Task: estimate the r2SCAN+D3(BJ) result for a sheet of BiSbSe3 in R3m (1 layer) (remark: doubtful).
Answer: ionization potential (IP) 5.90 eV